formula, symmetry, method, result
Pt5S6Tl2, #14, r²SCAN, enthalpy of formation -0.55 eV atom⁻¹
V4Ni5, I4/mmm, r²SCAN, magnetization M 0.00 Bohr magnetons per atom
F10I6Rb6Sn5, #12, r2SCAN+rVV10, hole effective mass along [010] 0.21 m₀; hole effective mass at 2° from the c axis 6.6 m₀
BaNi3Ge2, C2/m, r²SCAN, interband imaginary permittivity ε″ at 0.5 eV 89; interband imaginary permittivity ε″ at 0.75 eV 48; interband imaginary permittivity ε″ at 1 eV 28; interband imaginary permittivity ε″ at 1.25 eV 23; interband imaginary permittivity ε″ at 1.5 eV 17; interband imaginary permittivity ε″ at 2 eV 11